Computed values

1. (110)-oriented MnZn surface in Pm-3m, film thickness 12.7 Å: PET-OMat-S (machine-learned potential) (remark: not the ground state) surface energy 1.40 J/m²
2. MgAl2 in Cmmm, (010) surface, 18.9 Å film: PBE surface energy 0.76 J/m²